DFT results

Within HSE, the Lu_Hf–Sr_Hf center in monoclinic HfO2 (space group P2_1/c) (remark: the host may rearrange around Lu_Hf–Sr_Hf(-1)) is found to have a total spin moment for q = -1 of 0 Bohr magnetons.